Simulation summary

When Hf3Si on an amorphous ZrO2 substrate is calculated with r²SCAN (remark: a learned potential made the glass), the metal work function after separation from the dielectric is 3.61 eV and the unrelaxed W_ad is 3.85 J m-2.